Simulation summary

bare Cu(111), reaction [C3H2N2]H* + HfCl4 → [C3H2N2]HfCl3* + HCl at a full inhibitor layer of imidazole (bound by imidazole → C3H3N2* + ½ H2; 6.1 per nm²), 1.48 nm² cell, gas at 10 Pa by transition-state theory on rev-vdW-DF2//r2SCAN+rVV10 (remark: not checked against measurements; with estimated vibrations) → Arrhenius activation energy of the reaction from the adsorbed state (250 °C) 2.22 eV, log10 of the rate constant of the reaction from the adsorbed state in s⁻¹ (250 °C) -8.7, log10 of the reaction probability per collision (250 °C) -22.4
amorphous SiO$_{2}$ with 4.1 OH/nm², reaction O-H* + Ru(EtCp)2 → O-Ru(EtCp)* + EtCpH (Ru(EtCp)2 = bis(ethylcyclopentadienyl)ruthenium) at a full inhibitor layer of trimethoxy(phenyl)silane (bound by SiPh(OMe)3 + H* → SiC8H11O2* + CH4O; 2.1 per nm²), less one molecule per cell,, 1.45 nm² surface unit cell, gas-phase pressure of 10 Pa by transition-state theory on HSE06-D3(BJ)//r2SCAN+rVV10 (remark: not checked against measurements; one patch of a glass that a learned potential made; the product can fall back, so it assumes a further step that takes 1 s; the reference layer relaxed to a lower form; the slab has a lower form; with estimated vibrations) → log10 of the net rate per site in s⁻¹, ignoring competing reactions (150 °C) -20.5, log10 of the net rate per site in s⁻¹, ignoring competing reactions (250 °C) -16.0, log10 of the net rate per site in s⁻¹, ignoring competing reactions (350 °C) -12.7